Simulation summary

PET-OMAD-S (machine-learned potential) predicts that Mg3In2Pb3 in Immm has an E_f of -0.05 eV/atom.
HSE predicts that Pd2Ag in I4/mmm (remark: doubtful: it includes the strain energy of another functional's geometry) has an E_f of -0.08 eV/atom.
WC predicts that monoclinic LaAu2InO4 in C2/m, No. 12 (remark: doubtful: it includes the strain energy of another functional's geometry) has an E_f of -1.53 eV/atom.
LAK gives triclinic Na4Li4HfSnO8 in P-1, No. 2 (remark: doubtful: it includes the strain energy of another functional's geometry) an E_f of -2.31 eV/atom.